First-principles data

formula, symmetry, system, theory, mean outward shift of the defect site's first shell of neighbours [Å], largest shift of a host atom [Å]
YAuPb intermetallic, "F-43m, no. 216", "neutral gold antisite on the yttrium site, 24 atoms/cell", r2SCAN, -0.028, 0.042
ordered W0.5Mo0.5N, "P3m1, no. 156", "neutral nitrogen vacancy (next to 1 Mo and 3 W), 36 atoms/cell", LDA, -0.114, 0.215
FeNiSi4 (iron nickel silicide), "R-3m, no. 166", "neutral silicon vacancy (4-fold site), 24 atoms/cell", PBE, 0.010, 0.137
ordered WSe0.25Te1.75, "Pm, no. 6", "neutral tellurium antisite on the tungsten site (site 2 of 4), 24 atoms/cell", rVV10, 0.328, 0.528
NbW3S4Se4, "P3m1, no. 156", "neutral niobium antisite on the tungsten site (site 2 of 3), 36 atoms/cell", PBE+D3(BJ), 0.031, 0.044
Co3NiSi8 (cobalt nickel silicide), "C2/m, no. 12", "neutral cobalt vacancy (site 1 of 2), 36 atoms/cell", PBEsol, -0.069, 0.126
ordered Hf0.8Zr0.2C, "R-3m, no. 166", "neutral carbon vacancy (site 2 of 3), 30 atoms/cell", PBEsol, 0.098, 0.101
ZrAlB4 (zirconium aluminum boride), "Pmmm, no. 47", "neutral aluminum antisite on the zirconium site, 24 atoms/cell", PBE, -0.046, 0.057